* TaMo2S6, free-standing 2D crystal: HISS DOS within ~0.4 eV of E_F 0.182 states/eV per atom
* HfSeTe [P3m1], Bi_Se (site 1 of 4), site fraction 1/16: HSE06+D3(BJ) DOS within ~0.4 eV of E_F 0.155 states/eV per atom
* Fe2Mo [P63/mmc]: PBEsol+SOC (remark: doubtful) DOS within ~0.4 eV of E_F 1.234 states/eV per atom, largest local magnetic moment (spin contribution) 1.002 Bohr magnetons, largest magnitude of the atomic orbital moment μ_L 0.047 Bohr magnetons
* ordered Hf0.5Zr0.25Ti0.25Te2, V_Hf^0 in a sheet, 36-atom supercell: LDA DOS within ~0.4 eV of E_F 0.432 states/eV per atom